Computed values

- Cs2SrZn2SeS3 in Cm, #8: r2SCAN ΔE_f -1.5 eV atom⁻¹
- γ-GaSe in R3m, #160, +1.5% [11-20]/[1-100] shear strain: PET-OMAD-S+D3(BJ) (machine-learned potential) strain energy per atom 0.544 meV/atom, τ_shear 0.517 GPa
- BaZn2GaGe in I-4m2, #119, using the BaAu2GaGe cell parameters: LDA+SOC average DOS within approximately ±0.2 eV of the Fermi level 0.434 states/eV per atom
- MgLuPt2Al2 in P-3m1, #164, using the MgLaPt2Al2 cell parameters: HSE12s+SOC average DOS within approximately ±0.2 eV of the Fermi level 0.414 states/eV per atom
- LiZnAsO4 in I-4, #82, using the LiZnPO4 cell parameters: AM05 calculated band gap 3.2 eV
- PbZnTe2 in P3m1, #156: LDA lowest zone-centre optic mode frequency (negative when imaginary) 17.06 1/cm
- TiV5 in P-3m1, #164: r2SCAN+SOC atomic volume 14 Å^3/atom
- Sc3CoAl3SiGe in P-6, #174: MACE-MPA-0 (machine-learned potential) polycrystalline transverse sound velocity 4.119 km s⁻¹, Debye characteristic temperature from elastic data 532.7 K
- AgCu2SbSe4 in I-42m, #121: PBEsol lowest zone-centre optic mode frequency (negative when imaginary) 33.25 1/cm, κ_l,avg (300 K) 1.634 W m-1 K-1, κ_L perpendicular to c at room temperature 1.774 W m-1 K-1, c-axis component of the lattice thermal conductivity tensor at room temperature 1.355 W m-1 K-1, average lattice thermal conductivity of the isotopically pure crystal at room temperature 1.640 W m-1 K-1
- Cd5S2SeTe2 in R3m: rMS-RPBEl hole effective mass (harmonic mean over directions) 0.212 mₑ
- Sn2MnO4 in P42/mbc, #135: r2SCAN (remark: not the ground state) atomic volume 15 Å^3/atom
- ordered Sc0.25Ga0.25Al0.5N in Pm, #6, biaxial ε_∥ = -1%, (100) plane: r2SCAN longest N–neighbour distance in the first coordination sphere 2.124 Å, out-of-plane strain normal to (100) 0.893 %